DFT results

[GGA-PBEsol] trigonal Sr3Mg2Li2As4 in No. 164: mean atomic volume = 23.8 A^3/atom
[r2SCAN meta-GGA] trigonal Hg6S4SeTe in No. 156, -1% strain applied along the [11-20] axis: E(ε) − E(0) = 0.261 meV atom⁻¹, uniaxial normal stress (compression negative) = -0.337 GPa